Calculated properties

According to RPBE, diffusion of the interstitial F along the (211) twin boundary in θ-CuAl2 (remark: not checked against measurements) has an energy of the defect at the boundary minus that of the same defect in bulk CuAl2 of -0.38 eV.